Computed values

Formula  Symmetry  Case  Functional  Remark  Result
β-silicon nitride  -  Si_i defect, charge +1, spin 1/2, about S6 symmetry, nucleus: N with 3 Si at 1.75 to 1.77 Å, 2.52 Å from the atom with the most spin, mean of 6 alike  DD-PBE0 on HSE06 geometries  -  isotropic part of the nitrogen-14 hyperfine tensor 2.67 MHz; nitrogen-14 anisotropic hyperfine parameter (A∥ − a)/2 0.99 MHz; ¹⁴N quadrupole coupling constant e²qQ/h -1.81 MHz; integrated spin magnetization in the atom's Voronoi volume 0.022 electrons
SiO2 (amorphous)  -  one H2O molecule, most stable location in one simulation box, center-to-nearest-atom distance in undisturbed glass: 1.93 Å, shortest contact: H···O 1.65 Å  PBE0-D3(BJ) on r²SCAN+rVV10 geometries  not checked against measurements; a learned potential made the glass  E(host + dissolved gas) − E(host) − E(free gas) -0.43 eV
C2H6 adsorbed on fluorinated monoclinic ZrO2(-111), with 18.0 F per nm²  -  coverage 0.75 per nm², intact  r²SCAN+rVV10  the surface is metastable, as it has a lower form  minimum non-bonding separation of adsorbate H from surface Zr 2.93 Å; largest C-H bond length change, adsorbed minus free molecule 0.006 Å; largest C-C bond length change upon adsorption -0.001 Å
β-Ga2O3 (space group C2/m) doped with 3.2×10²¹ cm⁻³ Si (8.33% substitution on the Ga sublattice)  -  neutral impurity under periodic boundary conditions, site surrounded by 4 O, cell held at the undoped r2SCAN lattice, without spin-orbit coupling  TASK on r²SCAN geometries  the same calculation in HSE06 missed its lab check  ΔE_BM (pristine host, rigid-band model, equal electron density) 1.821 eV; optical mass m_opt of the unperturbed host bands filled to the same electron concentration 0.597 m_e; ħω_p (unscreened, undoped host in the RBA, equal electron density) 2.71 eV
Sb + La system (two neutral atoms in free space)  -  lowest state found, V(r)/(Z_1Z_2e²/4πε_0r)  scalar-relativistic r²SCAN  not checked against measurements  Coulomb screening function at an internuclear distance of 0.8 Å 0.0148; Coulomb screening function at an internuclear distance of 0.9 Å 0.0106; Coulomb screening function at an internuclear distance of 1 Å 0.00762; Coulomb screening function at an internuclear distance of 1.1 Å 0.00558
N-for-O substitution in amorphous In-Zn oxide with 1 In to every 2 Zn  -  on a host O site, original nearest neighbours Zn (2.02 Å), Zn (2.04 Å), In (2.09 Å) and In (2.16 Å)  HSE06  a learned potential made the glass; not checked against measurements, and a related check on crystals missed; a single hole may be bound too weakly; one site in one model  effective two-electron correlation energy (U_eff) -0.17 eV
CoSi2 (cobalt disilicide)  Fm-3m  O atoms randomly occupying interstitial sites, 12.1 for every 100 atomic sites of the perfect crystal  PBEsol  -  DOS at E_F 0.27 states/(eV atom)
SiGe:Ga (F-43m, N_Ga = 7.3×10²⁰ cm⁻³, 3.12% of Si sites)  -  ordered-alloy model without spin-orbit coupling, periodic arrangement of neutral dopant atoms, undoped bulk r2SCAN cell dimensions  r²SCAN  not checked against measurements  penetration of the Fermi level into the valence band 0.287 eV; CBM position above E_F 1.007 eV
tetragonal (P42/nmc) ZrO2:Zn with Zn at a cation-site fraction of 3.12% and compensating V_O at an O-site fraction of 1.56%  -  lattice-matched to the polar phase's (001) plane under -2% biaxial strain, own minimum-energy orientation, cation disorder from a single Zr31ZnO63 SQS  r²SCAN+rVV10  -  crystal density 6.077 g/cm³; effective phonon frequency of the polar modes 218 cm^-1
polar o-phase (Pca21) HfO2 (001) film with 6 layers of metal ions and vacuum on both sides  -  polar axis c, 1×2 cell, with 2 × (OH⁻ added on the positive face and H⁺ added on the negative face), doped with 1 La for Hf and 1 interstitial H per 52 Å² cell, dopants in the outermost cation layer at the polarization's negative face  r²SCAN+rVV10  not checked against measurements  E_sol (from H2O and hexagonal La2O3, releasing m-HfO2) -2.412 eV per La
pristine (111) facet of Cu  -  ordered monolayer of the thiol C10H5F17S (R-SH → RS* + ½ H2, R = 1H,1H,2H,2H-perfluorodecyl), molecular coverage 3.64 nm⁻², 2 per periodic cell  rev-vdW-DF2  this kind of calculation missed its lab check; without the metal adatoms that real thiolates bind  height of the monolayer's topmost atom above that of the uncoated surface, excluding hydrogen atoms 14.3 Å
a-InGaZnO4  -  O atom (bonded to 1 In, 1 Ga and 1 Zn; 3.15 Å from the defect) at an O vacancy holding one H (charge +1; as H on metal; the missing O was bonded to 2 In and 2 Zn; nearest metals Zn at 1.9 Å, In at 2.0 Å, In at 2.4 Å, Zn at 2.5 Å and Zn at 3.8 Å)  r²SCAN  such values missed their lab check; a learned potential made the glass  ¹⁷O quadrupolar coupling constant C_Q 5.03 MHz; η (EFG) 0.76